DFT results

compound; space group; system; method; remark; N↑ − N↓ in the atom's Voronoi cell [electrons]
orthorhombic hafnium oxide (HfO₂); Pca2₁, #29; oxygen–titanium complex (Oᵢ–Ti_{Hf}), charge +1, spin 1/2, about C1 symmetry, nucleus: O with 1 O at 1.31 Å, 1 Ti at 2.16 Å and 1 Hf at 2.22 Å, part of the defect and with the most spin; r2SCAN on HSE06 geometries; "this charge is never the stable one; the electron may be partly the host's own"; 0.459